Task: estimate the Boltzmann equation in PET-MAD, on a structure that the potential relaxed and DFT didn't result for Sr₂Pb (Pnma, #62) (temperature: 300).
Answer: share of the lattice thermal conductivity that is tunnelling between modes at 300 K by the Boltzmann equation in a learned potential 9 %, share of the heat-carrying phonons' scattering that is by four-phonon collisions at 300 K by the Boltzmann equation in a learned potential 8 % and free path beyond which half of the heat is carried at 300 K by the Boltzmann equation in a learned potential 16.4 nm

Q: What does Boltzmann equation in PET-MAD, on a structure that the potential relaxed and DFT didn't give for YMgPS (P3m1) (temperature: 300)?
A: The share of the lattice thermal conductivity that is tunnelling between modes at 300 K by the Boltzmann equation in a learned potential is 1 %, the share of the heat-carrying phonons' scattering that is by four-phonon collisions at 300 K by the Boltzmann equation in a learned potential is 4 % and the free path beyond which half of the heat is carried at 300 K by the Boltzmann equation in a learned potential is 63.0 nm.

Q: What does Boltzmann equation in PET-MAD, on a structure that the potential relaxed and DFT didn't give for Sr₂CoPaO₆ (R3̄, #148) (temperature: 300)?
A: The share of the lattice thermal conductivity that is tunnelling between modes at 300 K by the Boltzmann equation in a learned potential is 10 %, the share of the heat-carrying phonons' scattering that is by four-phonon collisions at 300 K by the Boltzmann equation in a learned potential is 10 % and the free path beyond which half of the heat is carried at 300 K by the Boltzmann equation in a learned potential is 7.1 nm.

Q: What does Boltzmann equation in PET-MAD, on a structure that the potential relaxed and DFT didn't give for Cs₂HfO₃ (Cmcm, #63) (temperature: 300)?
A: The share of the lattice thermal conductivity that is tunnelling between modes at 300 K by the Boltzmann equation in a learned potential is 13 %, the share of the heat-carrying phonons' scattering that is by four-phonon collisions at 300 K by the Boltzmann equation in a learned potential is 20 % and the free path beyond which half of the heat is carried at 300 K by the Boltzmann equation in a learned potential is 3.3 nm.

Q: What does Boltzmann equation in PET-MAD, on a structure that the potential relaxed and DFT didn't give for CsP₂N₃F₂ (Fdd2, #43) (temperature: 300)?
A: The share of the lattice thermal conductivity that is tunnelling between modes at 300 K by the Boltzmann equation in a learned potential is 13 %, the share of the heat-carrying phonons' scattering that is by four-phonon collisions at 300 K by the Boltzmann equation in a learned potential is 10 % and the free path beyond which half of the heat is carried at 300 K by the Boltzmann equation in a learned potential is 4.9 nm.

Q: What does Boltzmann equation in PET-MAD, on a structure that the potential relaxed and DFT didn't give for P₂S (Fddd, #70) (temperature: 300)?
A: The share of the lattice thermal conductivity that is tunnelling between modes at 300 K by the Boltzmann equation in a learned potential is 7 %, the share of the heat-carrying phonons' scattering that is by four-phonon collisions at 300 K by the Boltzmann equation in a learned potential is 9 % and the free path beyond which half of the heat is carried at 300 K by the Boltzmann equation in a learned potential is 11.7 nm.

Task: estimate the Boltzmann equation in PET-MAD, on a structure that the potential relaxed and DFT didn't result for NbOI2 (Pmn21) (temperature: 300).
Answer: share of the lattice thermal conductivity that is tunnelling between modes at 300 K by the Boltzmann equation in a learned potential 1 %, share of the heat-carrying phonons' scattering that is by four-phonon collisions at 300 K by the Boltzmann equation in a learned potential 10 % and free path beyond which half of the heat is carried at 300 K by the Boltzmann equation in a learned potential 48.9 nm

Task: estimate the Boltzmann equation in PET-OMat, on a structure that the potential relaxed and DFT didn't result for TlSr3Er3Te8 (R-3m) (temperature: 300).
Answer: share of the lattice thermal conductivity that is tunnelling between modes at 300 K by the Boltzmann equation in a learned potential 14 %, share of the heat-carrying phonons' scattering that is by four-phonon collisions at 300 K by the Boltzmann equation in a learned potential 14 % and free path beyond which half of the heat is carried at 300 K by the Boltzmann equation in a learned potential 9.1 nm